First-principles data

We ran r2SCAN+rVV10 on O adatom on a bare MgO(100) slab (adsorbate surface density 0.71 × 10¹⁸ m⁻²) and found that its length of the shortest adsorbate-to-surface O-Mg bond is 2.07 angstrom and its shortest adsorbate O–surface O bond length is 1.51 angstrom.